DFT results

AlMn6Ge in P4/mmm, No. 123
functional: r2SCAN meta-GGA
centre of gravity of the occupied Mn 3d states with respect to the Fermi energy: -2.74 eV
centre of gravity of the occupied Al 3p states with respect to the Fermi energy: -3.41 eV
centre of gravity of the occupied Ge 4s states with respect to the Fermi energy: -9.84 eV